Computed values

Al₃Sc (space group Pm-3m), L12 structure, in uniaxial strain normal to (110), lateral lattice held by DFT (r2SCAN) -> volume change at 18% tensile strain 18.0 %, volume change at 21% tensile strain 21.0 %
Mo (space group Im-3m), ordered alloy with tantalum at a site fraction x = 1/16 on the molybdenum sublattice, neutral Mo15Ta cell of symmetry Pm-3m, in tension along [100], other stresses relaxed by DFT (r2SCAN) -> volume change at 1% tensile strain 0.5 %, volume change at 2.5% tensile strain 1.2 %, volume change at 5% tensile strain 2.4 %, volume change at 7.5% tensile strain 3.7 %, volume change at 10% tensile strain 4.7 %, volume change at 12.5% tensile strain 5.4 %